Calculated properties

formula	case	functional	remark	segregation energy E_seg (zero: solute substituting in bulk MoSi₂, negative: bound) [eV]
aluminum substituted for molybdenum at the (112)[1-10] symmetrical tilt grain boundary in C11b-structured MoSi₂	Mo-site substitution at the loosest site, GB area per solute 0.82 nm²	r2SCAN meta-GGA	not checked against measurements	-1.52